Calculated properties

formula & space group & case & functional & CBM depth below vacuum [eV] \\
\hline
trigonal AlSiO$_3$ & No. 162 & (10$\bar{1}$0) surface plane, 12.3 Å thin film & r²SCAN+D4 & 1.70 \\